DFT results

## wurtzite aluminum nitride (P63mc, #186), Va_{Al}–Sc_{Al} pair
HSE06 hybrid DFT results
remark: Sc_Al–v_Al can rearrange into a lower defect
transition level above valence band (+1/0): 0.92 eV
transition level below conduction band (+1/0): 4.68 eV
transition level above valence band (0/-1): 1.79 eV
transition level below conduction band (0/-1): 3.81 eV
transition level above valence band (-1/-2): 2.44 eV
transition level below conduction band (-1/-2): 3.16 eV